Calculated properties

Formula, Symmetry, Theory, Remark, Result
Fm-3m NaBr(100) on P42/ncm AuI(001), -, r2SCAN+rVV10, -, work of separation 0.179 J/m²; minimum interfacial distance 3.91 Å; interface dipole potential 0.0611 eV
Rh (110) on CuGaS2 (110), -, r2SCAN+rVV10, this method failed a lab check: work of separation, work of separation 2.61 J/m²
BaO (100) deposited on Bi2Al4O9 (001), -, r2SCAN+rVV10 with HSE06 band edges, -, valence-band edge of the film above that of the substrate 0.0815 eV; conduction-band edge of the film above that of the substrate -0.551 eV
Al (001)/fluorite-structured CaF2 (110) interface, -, r2SCAN+rVV10, this method failed a lab check: a work of adhesion's change between two substrates, work of separation 0.460 J/m²; adhesion work (no more than twice the surface energy of the metal) 0.463 J/m²; equilibrium contact angle 128 deg
BaGeO3 (001) deposited on AlGaAs2 (001) [zincblende (100)], -, r2SCAN+rVV10 with HSE06 band edges, -, valence-band edge of the film above that of the substrate -3.65 eV; conduction-band edge of the film above that of the substrate 0.108 eV
"IrP3 (110) on Ge (110), fit 2", -, r2SCAN+rVV10, -, work of separation 2.23 J/m²; minimum interfacial distance 2.34 Å; interface dipole potential -0.134 eV
"Im-3m Nb(110) on P63/mmc Mg(0001), fit 2", -, r2SCAN+rVV10, -, work of separation 2.64 J/m²; minimum interfacial distance 2.96 Å; ΔΦ (film relative to the substrate) 0.766 eV
NdS2 (100) on SrTiO3 (100), -, r2SCAN+rVV10, -, work of separation 0.953 J/m²; minimum interfacial distance 2.60 Å; interface dipole potential -0.384 eV
1L-WSSe (S side down)/Al (100), -, r2SCAN+rVV10 with HSE06 band edges, "this method failed a lab check: a barrier's change between two contacts, against spectra", electron barrier height 0.501 eV; hole barrier height 1.43 eV
HfMnFe4, No. 216, r2SCAN meta-GGA, -, work of adhesion to MgO(001) (r2SCAN) 0.53 J/m²
KI (110) on InP (110), -, r2SCAN+rVV10, -, work of separation 0.327 J/m²; minimum interfacial distance 3.05 Å; interface dipole potential -1.51 eV
Fdd2 Sr3P4(110) on P43212 ZnP2(001), -, r2SCAN+rVV10, -, work of separation 0.765 J/m²; minimum interfacial distance 2.33 Å; interface dipole potential -1.23 eV
BiITe on HgI2, -, r2SCAN+rVV10 with HSE06 band edges, this method failed a lab check: barrier for holes, valence-band edge of the bottom layer above that of the top layer -0.648 eV
Ca2Sn3O8, C2/m, "HSE06 with spin-orbit coupling where it matters, at 300 K", -, density of states effective mass for electrons mde with the HSE06 hybrid functional 0.38 m0
ZrIr3 (100) on Sr3Ti2O7 (001), -, r2SCAN+rVV10, -, minimum interfacial distance 2.10 Å; interface dipole potential 3.38 eV
1L-WSSe (Se side down)/Ag (100), -, r2SCAN+rVV10 with HSE06 band edges, "this method failed a lab check: a barrier's change between two contacts, against spectra", electron barrier height 0.757 eV; hole barrier height 1.17 eV
"In (110) on Ta4N5 (100), fit 4", -, r2SCAN+rVV10, -, work of separation 1.55 J/m²; minimum interfacial distance 2.45 Å; ΔΦ (film relative to the substrate) 0.604 eV
BaZrO3 (100) on Ba3V2O8 (0001), -, r2SCAN+rVV10, -, work of separation 0.867 J/m²; minimum interfacial distance 2.18 Å; interface dipole potential 2.21 eV
PbFI on SnS2, -, r2SCAN+rVV10 with HSE06 band edges, -, conduction-band edge of the top layer above that of the bottom layer 0.797 eV
Pt (111) on ScRh3 (111), -, r2SCAN+rVV10, -, work of separation 4.78 J/m²; minimum interfacial distance 2.71 Å; ΔΦ (film relative to the substrate) 1.56 eV
InAs (110) deposited on Ca2Ge (011), -, r2SCAN+rVV10 with HSE06 band edges, -, valence-band edge of the film above that of the substrate -0.764 eV; conduction-band edge of the film above that of the substrate -1.17 eV
Ba3MgNb2O9 (11-20) on KNbO3 (010), -, r2SCAN+rVV10, -, work of separation 2.61 J/m²; minimum interfacial distance 1.90 Å; interface dipole potential -0.469 eV
Ti3TlC, Pm-3m, r2SCAN meta-GGA, -, density 7.83 g/cc; energy relative to the most stable decomposition products 15 meV/atom; E_coh 5.28 eV/atom; Fermi-level density of states 0.58 per eV per atom
Pt2Ge3 (100) on MoSi2 (101), -, r2SCAN+rVV10, -, work of separation 2.50 J/m²; minimum interfacial distance 2.31 Å; ΔΦ (film relative to the substrate) -0.489 eV
Na (110) on NbSi2 (0001), -, r2SCAN+rVV10, -, work of separation 1.06 J/m²; minimum interfacial distance 2.90 Å; ΔΦ (film relative to the substrate) -1.15 eV
Al (110) on CuInSe2 (110), -, r2SCAN+rVV10, this method failed a lab check: work of separation, work of separation 1.21 J/m²
amorphous InPO4 on GaN, -, r2SCAN meta-GGA, a learned potential made the glass, gate dielectric density 3.79 g/cc; relative permittivity of the insulating film at optical frequencies 2.59
Ta2C (0001)/YTaO4 (001) Schottky contact, -, r2SCAN+rVV10 with HSE06 band edges, this method failed a lab check: a barrier's change between two metals on one substrate, electron barrier height 0.997 eV; hole barrier height 4.64 eV
Pm-3n Nb3Sn(100) on Fm-3m HfN(100), -, r2SCAN+rVV10, -, work of separation 3.03 J/m²; minimum interfacial distance 2.22 Å; ΔΦ (film relative to the substrate) 1.36 eV
Sc4GaTe3, Pm-3m, r2SCAN+rVV10, -, volume per atom 24.2 Å3/atom
WSi, No. 198, r2SCAN meta-GGA, -, volume per atom 14.3 Å3/atom
Ta3N5 (110) on BiGaO3 (001), -, r2SCAN+rVV10, -, work of separation 1.58 J/m²; minimum interfacial distance 1.94 Å; interface dipole potential -0.257 eV